Calculated properties

We ran DFT (r2SCAN) on trigonal TaWAl10 [No. 149] (+2.4% [11-20] uniaxial strain, lateral dimensions fixed) (remark: doubtful) and found that its average DOS within approximately ±0.4 eV of the Fermi level is 0.273 states/eV per atom.
When orthorhombic Ru2Rh3CoAl6 [No. 47] is calculated with DFT (PBEsol), the average DOS within approximately ±0.4 eV of the Fermi level is 0.342 states/eV per atom.
We ran DFT (PBEsol) on monoclinic PbSiCSn [No. 8] (under an applied pressure of 1.5 GPa) and found that its average DOS within approximately ±0.4 eV of the Fermi level is 0.329 states/eV per atom.
We ran DFT (LDA) on cubic SnTe2 [No. 227] ((001) biaxial strain, ε = +3%) and found that its average DOS within approximately ±0.4 eV of the Fermi level is 0.647 states/eV per atom and its mean in-plane stress (negative in compression) is 0.894 GPa.
We ran r2SCAN+rVV10 on trigonal GaB5N3P3 [No. 156] (under an applied pressure of 1.5 GPa) and found that its average DOS within approximately ±0.4 eV of the Fermi level is 0.092 states/eV per atom.
We ran DFT (PBEsol) on Sb8Se3Te [P3m1] (remark: doubtful) and found that its average DOS within approximately ±0.4 eV of the Fermi level is 0.447 states/eV per atom.
We ran RPBE on monoclinic HfZr3Se8 [No. 12] and found that its average DOS within approximately ±0.4 eV of the Fermi level is 0.324 states/eV per atom.
We ran DFT (PBEsol) on rhombohedral ThAl2C [No. 166] (remark: doubtful: it relaxed to a cell whose proportions differ from the given one's by over 8%) and found that its average DOS within approximately ±0.4 eV of the Fermi level is 0.514 states/eV per atom.
When Al6N3P2As [P3m1] is calculated with DFT (r2SCAN), the average DOS within approximately ±0.4 eV of the Fermi level is 0.042 states/eV per atom.
We ran PBE+D3(BJ) on orthorhombic W3VS6Se2 [No. 44] (remark: doubtful) and found that its average DOS within approximately ±0.4 eV of the Fermi level is 0.254 states/eV per atom.
We ran DFT (r2SCAN) on monoclinic TlTi5S8 [No. 12] ((001) biaxial strain, ε∥ = +2.4%, ε⊥ = 0) (remark: doubtful: the average over energy may be far from the value at the Fermi level itself, and can even change the other way) and found that its average DOS within approximately ±0.4 eV of the Fermi level is 0.655 states/eV per atom.
When hexagonal NbV4C3 [No. 194] (under an applied pressure of 5 GPa) is calculated with SCAN, the average DOS within approximately ±0.4 eV of the Fermi level is 0.590 states/eV per atom.